{"compound": "In-Ga-Zn oxide (amorphous, 2:1:1 metal atomic ratio)", "system": "O atom (neighbours Ga at 1.86 Å (which has 4 O), In at 2.10 Å (5 O), Zn at 2.12 Å (4 O), In at 2.53 Å (6 O)), defect-free, melt-quenched sample 6, broadened by 1 eV, energy scale aligned to the experimental peak of ZnO", "method": "r2SCAN with a full core hole", "remark": "such values missed their lab check; a learned potential made the glass", "photon energy at which the O K-edge absorption cross section first reaches 0.25 Mb [eV]": 531.66, "O K-edge XAS centroid (528–548 eV) [eV]": 538.63, "energy of the 1st of 4 peaks in the oxygen K-edge X-ray absorption spectrum [eV]": 533.8, "E_peak (O K-edge XAS, 2nd of 4 peaks) [eV]": 535.9, "oxygen K-edge NEXAFS peak position (3rd peak out of 4) [eV]": 538.5, "O K-edge XAS peak position (4th of 4 peaks) [eV]": 543.5}
{"compound": "B-Nb2O5", "space_group": "C2/c", "system": "Bi on Nb's site", "method": "r2SCAN with HSE06 band edges", "remark": "spin-orbit coupling matters here, and is left out; the host's gap is unsure", "(0/2-) transition level above the valence band [eV]": 2.34, "(0/2-) transition level below the conduction band [eV]": 1.72}
{"compound": "wurtzite ZnO", "space_group": "P63mc", "system": "Pb on Zn's site, net spin 1 μB at charge +1 and 0 μB at charge 0", "method": "HSE06 + one-dimensional multiphonon theory", "remark": "near or past the s-wave limit, so it only shows fast capture; such values missed their lab check badly, and real capture can be far faster", "electron capture cross section by direct multiphonon emission at room temperature for the defect in charge state +1 [cm²]": 6.2e-13, "electron capture cross section by direct multiphonon emission at 150 K for the defect in charge state +1 [cm²]": 9.8e-13, "electron capture cross section by direct multiphonon emission at 450 K for the defect in charge state +1 [cm²]": 5e-13, "direct multiphonon electron capture coefficient at room temperature for the defect in charge state +1 [cm³/s]": 1.5e-05, "Eσ for electron capture near 300 K, initial charge state q = +1 [eV]": -0.01}
{"compound": "In-Ga-Zn oxide (amorphous, 1:2:1 metal atomic ratio)", "system": "O atom (bonded to 3 In at 2.07 to 2.12 Å), defect-free, melt-quenched sample 6", "method": "r²SCAN", "remark": "such values missed their lab check; a learned potential made the glass", "C_Q(¹⁷O) [MHz]": 4.87, "ηQ": 0.71}
{"compound": "amorphous indium-zinc oxide (1:1 In:Zn)", "system": "In atom (bonded to 6 O; 3.82 Å from the defect) at an O vacancy (charge 0; the missing O was bonded to 2 In and 2 Zn; nearest metals Zn at 1.7 Å, In at 1.8 Å, In at 2.1 Å, Zn at 2.3 Å and Zn at 3.0 Å)", "method": "r²SCAN", "remark": "not checked against measurements; a learned potential made the glass; with the core hole its sign may differ", "initial-state chemical shift of the In 1s binding energy from its mean in the defect-free film [eV]": -0.37, "In 1s binding energy shift in the initial-state approximation, relative to the same atom without the defect [eV]": 0.05}
{"compound": "MoO2(acac)2 adsorbed on Mo(110) precovered with 9.1 O per nm²", "system": "1.75 nm² cell, acac: acetylacetonate", "method": "rev-vdW-DF2", "remark": "this method missed its lab check on clean surfaces", "ΔE_ads (negative for stable adsorption) [eV]": -5.11}
{"compound": "Al2Sc", "space_group": "Fd-3m", "system": "interstitial N next to a vacancy of Sc, in a hole beside the vacant site", "method": "r2SCAN + defect scattering theory", "remark": "not checked against measurements", "dilute-limit defect resistivity per at.% [μΩ cm per at.%]": 45.6}
{"compound": "loss of one I atom from adsorbed Al(C2H5)2I to the surface, forming Al(C2H5)2* and I*, on Al-terminated CuAl2(001) (θ phase)", "method": "harmonic transition-state theory on RPBE//rev-vdW-DF2", "log10 of the reactive uptake coefficient per gas-surface collision at T = 300 °C": -2.6}
{"compound": "monoclinic hafnia", "space_group": "P2_1/c", "system": "S_{O}-N_{O} pair, charge +1, at a 3-fold site of O, C1 symmetry, local vibrational mode: the only one", "method": "RPBE at r2SCAN's lattice", "remark": "its lab check passed, but had no case like this; may lie within the host's longitudinal optical band", "harmonic frequency [1/cm]": 828}
{"compound": "aqueous-phase hydrolysis of the Si-Ge linkage by H3O⁺ in the SiH(GeH3)(OH)-GeH3 cluster representing SiGe", "system": "direct mechanism with no adduct intermediate, 3 additional explicit waters, etchant concentration 1 mol/L", "method": "ωB97M-V/SMD//B3LYP-D4", "remark": "this method missed its lab check; in ωB97M-V/SMD it lies below a neighboring minimum, so is no barrier from that side; probably too high, as the hydronium must stay beside the bond", "free energy of the second transition state (2 hydrogen transfers) with respect to the isolated reactants at 25 °C [kJ/mol]": 113.0}
{"compound": "WC", "space_group": "P-6m2", "system": "WC-type structure, under a constant hydrostatic tension of 2 GPa, in tension along [2-1-10], other stresses relaxed, stress and strain counted from the hydrostatic state", "method": "r²SCAN", "strain enthalpy at 1% tensile strain [meV per atom]": 2.0, "strain enthalpy at 2.5% tensile strain [meV per atom]": 12.1, "strain enthalpy at 5% tensile strain [meV per atom]": 45.7, "strain enthalpy at 7.5% tensile strain [meV per atom]": 96.8, "strain enthalpy at 10% tensile strain [meV per atom]": 162.9, "strain enthalpy at 12.5% tensile strain [meV per atom]": 240.4}
{"compound": "α-cristobalite SiO2(101) with a single-silanol density of 4.9 nm⁻²", "system": "band of the O-H stretch of weakly hydrogen-bonded OH bonded to Si (the lower in wavenumber of 2 such; 4 modes per cell) at the reacting site before the step O-H* + HfCp2Cl2 → O-Hf(C5H5)2Cl* + HCl, in-plane cell area of 1.6 nm²", "method": "GGA-PBEsol", "remark": "such values missed their lab check in r2SCAN+rVV10", "intensity-weighted average harmonic wavenumber [1/cm]": 3490}
{"compound": "gaseous BCl(NEt2)", "system": "name: chloro(diethylamido)boron", "method": "binary-encounter-Bethe (BEB) theory on G0W0 levels//ωB97X-D3(BJ)", "remark": "not checked against measurements", "energy of the electron-impact ionisation cross-section maximum [eV]": 72}
{"compound": "Pt at the Ru(0001)/O-terminated α-quartz SiO2(0001) coincidence interface", "system": "solute replacing the most open Ru atom, one per 0.82 nm², 13:4 surface-cell coincidence, 13.9° rotation, strain on SiO2 -0.9% and -0.9%", "method": "r²SCAN", "remark": "not checked against measurements; an idealized interface, with no sites tried inside the SiO2", "E_seg relative to a substitutional site in bulk Ru (negative if bound) [eV]": -0.26}
{"compound": "amorphous phase of GeS2", "system": "one NH3 molecule, at one cell's bottleneck, in a ring of 11 Ge and 11 S atoms, centred 2.4 Å from the nearest atom of the undisturbed glass, closest contact H to S 2.24 Å, at the transition state", "method": "r2SCAN+rVV10", "remark": "a learned potential made the glass; the barrier is only a lower bound for its path; a lower path may be missing", "7th highest harmonic eigenfrequency of the guest with the glass immobilised [1/cm]": 310, "8th highest harmonic eigenfrequency of the guest with the glass immobilised [1/cm]": 270, "9th highest harmonic eigenfrequency of the guest with the glass immobilised [1/cm]": 210, "10th highest harmonic eigenfrequency of the guest with the glass immobilised [1/cm]": 120, "11th highest harmonic eigenfrequency of the guest with the glass immobilised [1/cm]": 90}
{"compound": "In-Ga-Zn oxide (amorphous, 2:1:3 metal atomic ratio)", "system": "O atom (bonded to 2 In and 1 Zn; 3.45 Å from the defect) at interstitial H (charge +1; as a hydroxyl; nearest metals In at 2.6 Å, Ga at 2.6 Å, In at 2.7 Å, In at 3.1 Å and In at 3.2 Å)", "method": "r²SCAN", "remark": "such values missed their lab check; a learned potential made the glass; includes a lasting rearrangement of the glass", "C_Q(¹⁷O) [MHz]": 5.61, "ηQ": 0.28}